TASK gives an Al vacancy near the pseudomorphic Al0.25Ga0.75N/GaN(0001) interface (6.1-Å depth in Al0.25Ga0.75N relative to interface 2, where Al0.25Ga0.75N meets the (000-1) N-face of GaN, 4 bonds to N) (remark: one site in one model; a metastable level in HSE06; the defect moves or rebonds away from this site; the same calculation in HSE06 missed its lab check) a (+3/+2) charge transition level above the VBM of GaN of 0.64 eV.
r2SCAN+rVV10//rev-vdW-DF2 gives the reaction Al(CH3CH(CH2)CH3)Cl2* → AlCl2* + CH3CH(CH2)CH3* on Al/Cu-terminated η2-CuAl(001) (axes b < c < a) (remark: this method puts whole depositions too far uphill) a reaction energy with each species adsorbed separately of 0.35 eV.
rev-vdW-DF2 predicts that the NH3–ScSi(010) adsorption system (scandium/silicon surface termination, Miller indices in the c < a < b setting) (remark: this method missed its lab check on binding energies) has a Gibbs adsorption energy within the harmonic approximation at 200 °C and 10 Pa of 0.02 eV, a Gibbs adsorption energy within the harmonic approximation at 300 °C and 10 Pa of 0.23 eV and a Gibbs adsorption energy within the harmonic approximation at 400 °C and 10 Pa of 0.42 eV.
RPBE on rescaled PBEsol geometries predicts that the Co impurity on the (111) surface of Ir (space group Fm-3m, #225) (Co dopant occupying a surface Ir lattice site in the middle of the terrace, one dopant per 8.1 Å step length, non-reconstructed (332) vicinal slab, 12.5 Å terraces, close-packed B-step with a triangular microfacet) has a local magnetic moment on Co of 1.7 μ_B.
HSE06 gives Cr on Ti's site in anatase TiO2 (space group I41/amd) (charge +1, spin 1/2, about Cs symmetry, nucleus: Ti with 6 O at 1.87 to 2.02 Å, 3.0 Å from the atom with the most spin, mean of 2 alike) (remark: hardly checked against measurements for such a metal) a ⁴⁷Ti hyperfine matrix eigenvalue with the smallest absolute value of -5.88 MHz, a ⁴⁷Ti principal hyperfine coupling constant (intermediate in magnitude) of -6.32 MHz, a largest-magnitude principal value of the ⁴⁷Ti hyperfine tensor of -7.87 MHz and a core contribution to A_iso(⁴⁷Ti) of 0.29 MHz.
PBEsol on HSE06 geometries predicts that a complex of interstitial manganese and a gold substitutional (Mn(i)–Au(Si)) in Si (charge +1, spin 3/2, about C3v symmetry, nucleus: Mn with 9 Si at 2.51 to 2.77 Å and 1 Au at 2.57 Å, part of the defect and with the most spin) (remark: not checked against measurements; may be spin-contaminated; sensitive to the k-mesh) has a nuclear quadrupole coupling constant of ⁵⁵Mn of -27.3 MHz.
RPBE predicts that one Co atom adsorbed on two Nb monolayers grown pseudomorphically on Mo(110) (remark: not checked against measurements; functionals disagree on its spin; the added element's arrangement is assumed) has a lowest-barrier direction's hop activation energy of 0.345 eV.
PBEsol ΔSCF on r2SCAN geometries predicts that a complex of silicon on the carbon site and a fluorine atom occupying a carbon lattice site (Si(C)–F(C)) in 4H-SiC (4H polytype, charge +3, on the C site with 4 Si at 1.89 Å, atom: Si with 4 Si at 2.13 to 2.20 Å, part of the defect) (remark: such values missed their lab check; the frozen core may make Si's shifts 10 to 20% too large) has a Si 2p core-level binding energy shift relative to the average over Si sites in the perfect crystal of -1.41 eV.
PW6B95-D3(BJ)//ωB97X-D3(BJ) predicts that the Zn(C2H4)(C2H5)···NH3 product complex formed by gas-phase abstraction from Zn(C2H5)2 by NH2 (multiplicity = 2) (remark: not checked against measurements) has an enthalpy relative to the separated reactants at 298 K of -103.7 kJ mol⁻¹.
HSE06 predicts that a Hf atom (bonded to 5 O at 1.95 to 2.12 Å; 4.5 Å from the defect's centre; 1.3 Å into the amorphous HfO2 from the interface) at an O vacancy with added H (charge +3; 0.9 Å into the amorphous HfO2 from the interface) in a stack of amorphous HfO2 on amorphous SiO2 (remark: one small model of the interface; includes a wider rearrangement of the stack; atoms move off their sites; the passivant doesn't stay bonded at the defect) has an IAO atomic charge of hafnium in the electronic ground state of 1.59 e.
optB86b-vdW on r2SCAN geometries predicts that a cadmium atom occupying a titanium lattice site (Cd(Ti)) in C1 Ti1 (space group Fm-3m, #225) (Δμ_i ≤ 0 and vacancy E_f ≥ 0 as the only bounds on the rich limits, no limits from other compounds) (remark: not checked against measurements) has a heat of solution of bulk cadmium at the Ti-rich limit of 6.76 eV and a heat of solution of bulk cadmium at the C-rich limit of 5.90 eV.
DD-r2SCAN + one-dimensional multiphonon theory with HSE06 coupling predicts that a manganese atom occupying an indium lattice site (Mn(In)) in bixbyite In2O3 (In site with 6 O ligands, mean bond length 2.19 Å, net spin moment 3 μB when the charge is +1 and 4 μB when it is 0, metastable geometry at charge +1) (remark: the host also self-traps holes; such values missed their lab check badly, and real capture can be far faster) has a direct multiphonon hole capture cross-section at room temperature, charge state 0 of 5.9e-17 cm².